DFT results

With DFT-r2SCAN, we obtain for the barium hafnium zirconium oxide Ba2HfZrO6 (space group Fm-3m) a volume per atom of 14.7 Å³/atom.

Calculations on the Li-Sn compound Li3Sn (space group P63/mmc) with r2SCAN, from the optical spectrum yield a ħω_p (Drude) of 4.23 eV.